[PBEsol] cubic diamond (carbon), I on a lattice site, charge +1 (remark: from a small supercell, whose images affect the defect strongly; the force constants are rough): radial force constant kr between I and each of its 3 nearest C neighbours = 21.0 eV/Å², I–C stretching force constant for the 4th nearest C atom = 18.3 eV/Å²